Ta2WSe2Te4 (space group P3m1), neutral Ta vacancy (site 2 of 2), 36-atom cell, from the pure elements / MACE-MPA-0 (machine-learned potential) (remark: doubtful: it includes the strain energy of another functional's geometry) / energy of formation 1.94 eV
Cd3Zn5S4Te4 (space group P3m1) / r²SCAN / unit-cell edge length a 4.172 Å / lattice constant c 27.79 Å
AgPd5Al9 intermetallic (space group #146) / HSE06 / V/N 16.2 Å3/atom
NiPt2AgCu4 intermetallic (space group #25) / r²SCAN / bulk elastic modulus 180 GPa
cadmium mercury selenide Cd5HgSe6 (space group #157) / vdW-DF2 / ΔH_f -0.58 eV/atom
uranium copper arsenide UCuAs2 (space group #129) / PBEsol / unit-cell edge length a 3.902 Å / lattice constant c 9.349 Å
TiV2Si6 (space group C222), (001) surface, 12.8 Å film / HSE06 / electronic density of states near the Fermi level (within about 0.2 eV) 0.383 states/eV per atom
beryllium cadmium zinc sulfide BeCdZn2S4 (space group #8), Cl substitutional on S (site 1 of 8), substituted fraction x = 1/16 / TM (remark: doubtful: it includes the strain energy of another functional's geometry) / ΔE_sub 0.97 eV
Heusler TiCo2Al, In substitutional on Al, substituted fraction x = 1/8 / PBEsol / ΔE_sub 1.51 eV
Ti2Sn intermetallic (space group #194), (10-10) facet, 16.3 Å slab / PBEsol / electronic density of states near the Fermi level (within about 0.2 eV) 0.972 states/eV per atom
barium lanthanum titanium oxide BaLaTi2O6 (space group #123), Sr substitutional on Ba, substituted fraction x = 1/4 / PBEsol / electronic density of states near the Fermi level (within about 0.4 eV) 0.263 states/eV per atom
In2Ga2STe5 (space group #8), neutral In vacancy defect (next to 1 S and 3 Te), vs. pure elements, 30 atoms/cell / r²SCAN / energy of formation 1.86 eV
TiPt intermetallic, (110)-oriented film, about 8 Å thick, with nickel in place of the outermost platinum / HSE06 / E_vac − E_F 3.98 eV
Pt9Zn2Sn intermetallic (space group #123), neutral interstitial C, vs. pure elements, 24 atoms/cell / r²SCAN / energy of formation 2.45 eV
ZrCo4Au intermetallic (space group #216), neutral Co on the Au site, vs. pure elements, 24 atoms/cell / HSE06 (remark: doubtful: it includes the strain energy of another functional's geometry) / energy of formation 0.64 eV
cobalt nickel silver antimonide CoNiAgSb4 (space group #12) / PBEsol / electronic density of states near the Fermi level (within about 0.4 eV) 0.536 states/eV per atom / mixing enthalpy with respect to R-3m Co2AgSb4 and R-3m Ni2AgSb4 11.38 meV atom⁻¹